DFT results

According to r²SCAN, the La-Os-Pd compound La2OsPd (Amm2) has a density of states within about 0.2 eV of the Fermi level of 0.380 states/eV per atom, a Drude plasma energy (mean over directions) of 3.053 eV and a resistivity times mean free path, ρλ (mean over directions) of 26.24 10⁻¹⁶ Ω m².
At the HSE level, the Zr-Pd-Al compound ZrPd2Al (Fm-3m) (in the unit cell of ZrPd2In) shows a density of states within about 0.2 eV of the Fermi level of 0.570 states/eV per atom and a mean Fermi velocity of 4.938 10⁵ m/s.
According to mBEEF, the Al-V-Pd compound AlVPd2 (P4/mmm) has a density of states within about 0.2 eV of the Fermi level of 0.812 states/eV per atom and a mean Fermi velocity of 3.406 10⁵ m/s.
At the r²SCAN+rVV10 level, Ge1 Pb1 Si1 (C2/m) shows a density of states within about 0.2 eV of the Fermi level of 0.091 states/eV per atom.